[HISS] O vacancy with added 2 H near the interface of SiO2 on Si0.75Ge0.25(110) strained to Si, distance from interface 1 into the amorphous SiO₂: 0.3 Å (remark: one site in one model; one charge is only metastable; the same calculation in HSE06 missed its lab check): transition level above valence band of Si0.75Ge0.25 (0/-1) = 4.15 eV, transition level above valence band of Si0.75Ge0.25 (0/-2) = 2.99 eV, transition level above valence band of Si0.75Ge0.25 (-1/-2) = 1.82 eV